Calculated properties

crystal	space group	case	theory	remark	result
β-Si3N4	P63/m	P on Si's site, charge -2, spin 1/2, about C1 symmetry, nucleus: N with 2 Si at 1.64 Å, 2.45 Å from the atom with the most spin	DFT-HSE06	this charge is never the stable one	a<sub>iso</sub>(¹⁴N) 37.6 MHz; ¹⁴N anisotropic hyperfine constant b (A∥ = a + 2b) 4.47 MHz; ¹⁴N quadrupole coupling constant e²qQ/h -1.45 MHz; asymmetry of the EFG tensor 0.49; site spin magnetisation (Voronoi-cell integration) 0.102 electrons; l = 0 projected spin population in the atom's PAW sphere 0.013 electrons
PH<sub>3</sub> adsorbed on a bare In<sub>0.5</sub>Ga<sub>0.5</sub>As(110) slab	-	coverage 0.69 per nm², intact	HSE06-D3//r2SCAN+rVV10	the same calculation in r2SCAN+rVV10 missed its lab check; the alloy is an ordered stand-in	adsorption energy E<sub>ads</sub> (negative = exothermic) -0.94 eV
reaction Ni(EtCp)2* → Ni(cyclo[C(CHCH3)CHCHCHCH])(EtCp)* + H* on Ni-terminated δ-Ni2Si(100) (axes b < a < c)	-	-	RPBE//rev-vdW-DF2	-	barrier height from the adsorbed reactant to the transition state 0.57 eV; E<sub>TS</sub> relative to the gas-phase reactant 0.23 eV
stack of two identically oriented SnS<sub>2</sub> monolayers arranged as AbC AbC	-	sites lettered from the bottom, anions in capitals	rev-vdW-DF2	not checked against measurements	E<sub>VBM</sub> − E<sub>vac</sub> (top side) -6.901 eV; CB edge position vs. top vacuum level -5.493 eV
amorphous SiO<sub>2</sub> with 4.1 OH/nm²	-	reaction [C4H10O3P]* + Mo(cht)(CO)3 → [C4H10O3P]Mo(cht)(CO)2* + CO (Mo(cht)(CO)3 = tricarbonyl(cycloheptatriene)molybdenum) at a full inhibitor layer of butylphosphonic acid (bound by BuPO3H2 + OH* → PC4H10O3* + H2O; 3.4 per nm²), 1.45 nm² cell, gas at 10 Pa	transition-state theory on ωB97M-V//r2SCAN+rVV10	not checked against measurements; a spectator ligand has slipped on or left its metal; an unconfirmed saddle; one patch of a glass that a learned potential made; the separated products may be too high; the slab has a lower form; with estimated vibrations	log10 of the site-normalized net reaction rate in s⁻¹ at 150 °C, with competing channels neglected -11.0; log10 of the site-normalized net reaction rate in s⁻¹ at 250 °C, with competing channels neglected -9.1; log10 of the site-normalized net reaction rate in s⁻¹ at 350 °C, with competing channels neglected -7.9
H on O's site in a stack of amorphous HfO2 between Pt(111) electrodes	-	1.9 Å from the electrode's outer plane at interface 1, at a site bonded to 2 Hf + 1 Pt, 9.9×10¹³ per cm²	LAK	one site in one model; the defect moves or rebonds away from this site; includes a wider rearrangement of the stack; run without spin; not checked against measurements	E<sub>form</sub> (E<sub>F</sub> = electrode Fermi level, μ referenced to molecular H<sub>2</sub> and O<sub>2</sub>) 1.67 eV
MoSi2	I4/mmm	randomly placed P atoms on Si sites, 3.2 per 100 lattice sites, or 5% of the Si sites, atoms at rest, averaged over directions	r2SCAN + Kubo-Greenwood on PBEsol geometries	not checked against measurements; over 15% unsure, as the sampled cells differ; the extrapolation to zero broadening is over 20% unsure; the cells have too few levels near the Fermi level for a sure extrapolation; unreliable and perhaps mostly an artifact, as the method gives even the perfect crystal a sizable resistivity; the host has few or slow carriers, so it may be off severalfold	residual resistivity ρ<sub>0</sub> 11.2 μΩ·cm; ratio of residual resistivity ρ<sub>0</sub> to defect content 3.5 μΩ cm per % of sites
(CH<sub>3</sub>)<sub>3</sub>CN adlayer on the Si-terminated NbSi<sub>2</sub>(10-12) surface	-	1.53 nm² cell	rev-vdW-DF2	not checked against measurements	average formation energy per adsorbate at a coverage of 0.7 nm⁻², relative to gas-phase CH<sub>4</sub>, NH<sub>3</sub> and H<sub>2</sub> 1.51 eV; average formation energy per adsorbate at a coverage of 1.3 nm⁻², relative to gas-phase CH<sub>4</sub>, NH<sub>3</sub> and H<sub>2</sub> 1.53 eV; average formation energy per adsorbate at a coverage of 2.0 nm⁻², relative to gas-phase CH<sub>4</sub>, NH<sub>3</sub> and H<sub>2</sub> 1.57 eV; average formation energy per adsorbate at a coverage of 2.6 nm⁻², relative to gas-phase CH<sub>4</sub>, NH<sub>3</sub> and H<sub>2</sub> 1.68 eV; average formation energy per adsorbate at a coverage of 3.3 nm⁻², relative to gas-phase CH<sub>4</sub>, NH<sub>3</sub> and H<sub>2</sub> 1.90 eV; average formation energy per adsorbate at a coverage of 3.9 nm⁻², relative to gas-phase CH<sub>4</sub>, NH<sub>3</sub> and H<sub>2</sub> 2.16 eV
free-standing (100) slab of polar orthorhombic (Pca21) ZrO<sub>2</sub> with 6 cation layers	-	polar axis c, with 4 H2O taken up on each face per 26 Å² cell	LDA on r2SCAN+rVV10 geometries	the same calculation in r2SCAN+rVV10 missed its lab check	surface energy σ (mean of both faces, relative to the crystal and free H2O at 0 K) -1.78 J m⁻²; ΔE<sub>ads</sub> per H<sub>2</sub>O vs. the bare slab (exothermic if negative) -1.411 eV
single O-for-Ni substitution 3.8 Å under the terminating Si plane of NiSi<sub>2</sub>(111)	-	O relaxes off the site	r2SCAN+rVV10 on rescaled rev-vdW-DF2 geometries	the same calculation in rev-vdW-DF2 missed its lab check on pure metals	E<sub>f</sub>(O_Ni) referenced to H<sub>2</sub>O(g) − H<sub>2</sub>(g) and to FM bulk Ni 2.60 eV
gaseous Cu(vtms)⁺	-	singlet, rearranged, cation of: (vinyltrimethylsilane)copper	ωB97X-D3(BJ)	-	smallest Cu–C separation 2.086 Å
H transfer from adsorbed SiHF<sub>2</sub> to the Si/Ti-terminated C54-TiSi<sub>2</sub>(131) surface (unit cell with a < b < c) to give SiF<sub>2</sub>* and H*	-	-	r2SCAN+rVV10//rev-vdW-DF2	the same calculation in rev-vdW-DF2 missed its lab check	barrier height from the adsorbed reactant to the transition state 0.66 eV
bare Cu(111)	-	reaction CoCp2 → C10H9Co* + H* (by C-H scission; CoCp2 = bis(cyclopentadienyl)cobalt) at a full inhibitor layer of aniline (bound by aniline → C6H6N* + ½ H2; 5.4 per nm²), less one molecule per cell,, 1.48 nm² cell	r2SCAN+rVV10	not checked against measurements; a higher saddle may lie on the way; an unconfirmed saddle	saddle-point energy relative to the isolated reactants 2.31 eV; ΔE‡ (from the adsorbed state) 3.06 eV; inhibitor-induced shift in transition-state energy (inhibited minus uninhibited surface, each at its best site) 2.44 eV
wurtzite-type AlN containing Ge at 6.25% of cation sites and charge-balancing cation vacancies at 2.08% of cation sites	-	stress-free, one quasi-random Al44Ge3N48 cell	DFT-PBEsol	-	static dielectric constant perpendicular to c at fixed strain 8.46; static dielectric constant along c at fixed strain 10.77
a-GeO<sub>2</sub>	-	reaction Ge-O + HF → Ge-F + H-O of one molecule with one Ge-O bond, at one 1.77 Å bond picked for a low product, with the attacked Ge bonded to 4 O, and the leaving O to 2 Ge at an angle of 114° to the bond, at the transition state	r2SCAN+rVV10	a learned potential made the glass	wavenumber of the imaginary mode with the remaining glass immobilised 395 cm^-1; leaving-group distance d(Ge–O_lg) at the attacked Ge 1.90 Å; Ge···F separation of the attacked centre and the guest molecule's F 2.08 Å; separation between the incoming molecule's F and the transferred H 1.10 Å; O(leaving)–H(transferred) distance 1.29 Å
C	Fd-3m	Si on C's site next to a vacancy of C, in its lowest form at each charge	DFT-HSE06	-	change in defect formation energy at -1.5% volumetric strain under hydrostatic deformation, charge state -1, Fermi level at the VBM 132 meV; change in defect formation energy at +1.5% volumetric strain under hydrostatic deformation, charge state -1, Fermi level at the VBM -135 meV; E<sub>f</sub>(ε) − E<sub>f</sub>(0) for charge state q = -1 with E<sub>F</sub> at the VBM, biaxial strain ε = -2% in the (001) plane, most favorable orientation 33 meV; E<sub>f</sub>(ε) − E<sub>f</sub>(0) for charge state q = -1 with E<sub>F</sub> at the VBM, biaxial strain ε = +2% in the (001) plane, most favorable orientation -674 meV; formation enthalpy change of the defect in charge state -1 with uniaxial loading along [110] to -1% strain, preferred orientation, Fermi energy at the valence-band edge -140 meV; formation enthalpy change of the defect in charge state -1 with uniaxial loading along [110] to +1% strain, preferred orientation, Fermi energy at the valence-band edge -327 meV
clean Mo(110)	-	(cyclopentadienyl)tris(dimethylamido)hafnium adsorbed, 1.12 nm² cell	RPBE//r2SCAN+rVV10	not checked against measurements	adsorption energy for molecular (undissociated) adsorption, negative if favourable 0.36 eV
wurtzite AlN (11-20) slab model (space group P63mc, 10 cation layers, no substrate)	-	with 3 HF taken up on each face per 27 Å² cell	r2SCAN+rVV10	not checked against measurements	effective CN in cation plane 1, numbered from the surface inward and averaged over both faces 3.8; effective CN in cation plane 2, numbered from the surface inward and averaged over both faces 4.0; effective CN in cation plane 3, numbered from the surface inward and averaged over both faces 4.0; effective CN in cation plane 4, numbered from the surface inward and averaged over both faces 4.0; effective CN in cation plane 5, numbered from the surface inward and averaged over both faces 4.0
monoclinic hafnium(IV) oxide	P2<sub>1</sub>/c	Ag interstitial defect (Ag<sub>i</sub>), net spin 0 μB at charge +3 and 1 μB at charge +2	DD-r2SCAN + one-dimensional multiphonon theory with HSE06 coupling	the host also self-traps holes; the repulsion is overstated; such values missed their lab check badly, and real capture can be far faster	direct multiphonon-emission cross section for valence-band hole capture at room temperature, q = +2 7.8e-20 cm²
gas-phase dissociation SiH2(OMe)⁺ → SiH(OMe)⁺ + H	-	-	ωB97M-V//ωB97X-D3(BJ)	not checked against measurements	dissociation energy D_0 3.71 eV
Mo3Al	Pm-3n	Mo on Al's site	r2SCAN + dilute-defect thermodynamics	not checked against measurements	effective E<sub>f</sub> of the defect in stoichiometric material at low T 1.38 eV
the reaction Ta(NH3)Br5* → Ta(NH2)Br5* + H* on N-terminated ε-TaN(10-11)	-	-	RPBE//rev-vdW-DF2	this method puts whole depositions too far uphill	reaction energy for separately adsorbed reactants and products -1.24 eV
BH<sub>2</sub>Cl on the (111) surface of nickel	-	-	rev-vdW-DF2	this method missed its lab check on binding energies	G<sub>ads</sub> (harmonic), 10 Pa, 200 °C -0.65 eV; G<sub>ads</sub> (harmonic), 10 Pa, 300 °C -0.39 eV; G<sub>ads</sub> (harmonic), 10 Pa, 400 °C -0.13 eV
[Sn(H<sub>2</sub>O)<sub>5</sub>]²⁺ + C<sub>6</sub>H<sub>4</sub>O<sub>2</sub>²⁻ = [Sn(C<sub>6</sub>H<sub>4</sub>O<sub>2</sub>)(H<sub>2</sub>O)<sub>2</sub>] + 3 H<sub>2</sub>O (aqueous)	-	ligand, in any protonation state: catecholate	DLPNO-CCSD(T)/CBS//B3LYP-D4 plus ωB97M-V/SMD solvation with no outer waters	the same calculation in ωB97M-V/SMD missed its lab check; the method's mean absolute error on like measurements is 9.5 log units	base-10 logarithm of the binding constant K at 25 °C 42.6
fcc Ir bicrystal boundary of Σ3 asymmetric tilt type, (331)∥(5 5 11), tilt axis [1-10]	-	-	LAK + Landauer transport	the same calculation in r2SCAN missed its lab check	resistance–area product (RA) 0.265 fΩ m²; 1 − T̄ for electrons incident from the (331) grain (T̄ = mean transmission probability) 33.8 %; 1 − T̄ for electrons incident from the (5 5 11) grain (T̄ = mean transmission probability) 34.6 %; G/A (Landauer) 1.290 ×10¹⁵ S/m²
Si(100)-2×1 with the dangling bond of every dimer atom saturated by one Cl	-	etch step (*Si)2(*SiCl)SiCl + HF(g) → (*Si)2(*SiCl)SiF + HCl(g) (HF replacing Cl), 1.18 nm² cell	transition-state theory on HSE06-D3(BJ)//r2SCAN+rVV10	r2SCAN+rVV10 missed its lab check on barriers	log10 of the forward rate per vacant site (s⁻¹) from the gas at a reactant partial pressure of 1 Torr and 25 °C -14.5; log10 of the forward rate per vacant site (s⁻¹) from the gas at a reactant partial pressure of 1 Torr and 250 °C -7.0; log10 of the forward rate per vacant site (s⁻¹) from the gas at a reactant partial pressure of 1 Torr and 600 °C -2.9; common logarithm of the rate coefficient in s⁻¹ for crossing the barrier from the adsorbed state at 25 °C -8.4
gas-phase dissociative electron attachment e⁻ + TiCl(OMe) → Ti(OMe) + Cl⁻	-	-	r2SCAN-D4//ωB97X-D3(BJ)	not checked against measurements; a ground state's spin is unsure	thermochemical threshold E<sub>th</sub>(0 K) 1.73 eV
gaseous SF4	-	name: sulfur tetrafluoride	ωB97M-V//ωB97X-D3(BJ)	-	adiabatic ionization energy 11.73 eV; adiabatic electron affinity E<sub>ea</sub> 1.49 eV
the aqueous oxidation of the In-P bond of In(OH)2(H2O)-PH2 (a cluster model of InP) by H2O2	-	3 further explicit waters, etchant at 1 mol/L, multistep oxidation	ωB97M-V/C-PCM//B3LYP-D4	this method missed its lab check; in ωB97M-V/SMD it lies below a neighboring minimum, so is no barrier from that side; includes the metal's uptake of water; the metal may hold too few waters	Gibbs free energy of TS2 (2 H transfers) relative to the separated reactants at 25 °C -295.0 kJ/mol
an adlayer of EtCp on Ni/Si-terminated NiSi(111)	-	1.54 nm² cell	rev-vdW-DF2	not checked against measurements	mean reaction energy per adsorbate for forming the adlayer from CH<sub>4</sub>(g) and H<sub>2</sub>(g), at 0.6 nm⁻² 5.13 eV; mean reaction energy per adsorbate for forming the adlayer from CH<sub>4</sub>(g) and H<sub>2</sub>(g), at 1.3 nm⁻² 5.16 eV; mean reaction energy per adsorbate for forming the adlayer from CH<sub>4</sub>(g) and H<sub>2</sub>(g), at 1.9 nm⁻² 5.22 eV; mean reaction energy per adsorbate for forming the adlayer from CH<sub>4</sub>(g) and H<sub>2</sub>(g), at 2.6 nm⁻² 5.25 eV; mean reaction energy per adsorbate for forming the adlayer from CH<sub>4</sub>(g) and H<sub>2</sub>(g), at 3.2 nm⁻² 5.82 eV
a-InGaZnO<sub>4</sub> (low density, 4.75 g/cc)	-	O atom (bonded to 2 Ga and 1 Zn; 3.90 Å from the defect) at interstitial H (charge -1; as H on metal; nearest metals Zn at 1.6 Å, In at 2.1 Å, Zn at 2.1 Å, Ga at 3.0 Å and In at 3.2 Å)	LAK on r2SCAN geometries	such values missed their lab check; a learned potential made the glass; usually not the lowest form at this charge	¹⁷O C_Q 4.53 MHz
bare MgO(100) surface	-	C atom (bonded to H, N and 2 C; one of 2 alike) of intact adsorbed SiH3(NiPr2), coverage 0.71 per nm²	PBEsol ΔSCF on r2SCAN+rVV10 geometries	its lab check passed, but had no case like this	E<sub>B</sub>(C 1s) (adsorbate-free surface E<sub>vac</sub> = 0, calibrated to one experimental line) 289.88 eV